DFT results

With HISS, we obtain for SrAgO2 [P4/mmm] (uniaxial ε_[001] = +1.6%, ε⊥ = 0) a lowest zone-center optical phonon frequency (negative if imaginary) of 104.7 cm^-1.
With GFN1-xTB (tight binding), we obtain for SiGe [Imm2] a lowest zone-center optical phonon frequency (negative if imaginary) of 81.94 cm^-1.
Calculations on IBrCl2 [P-1] (at 2 GPa) with LDA yield a calculated direct band gap of 1.004 eV.
With HSE, we obtain for WMoPt2 [Pmmm] an electronic DOS in a window of about ±0.2 eV centered on the Fermi energy of 0.553 states/eV per atom and an average Fermi velocity of 5.624 10⁵ m/s.